Q: What does optB88-vdW give for Sc3AlN4 (010) (C2/m) (slab thickness = 6.2 Å)?
A: The ionization potential is 3.47 eV.

Task: estimate the DFT-PBE result for a neutral vacancy on the N sublattice (VN) in Al2NP (P3m1) (cell size N_atoms = 36).
Answer: average outward relaxation of the first-neighbor shell around the defect 0.066 Å and displacement d_max of the most displaced host atom 0.457 Å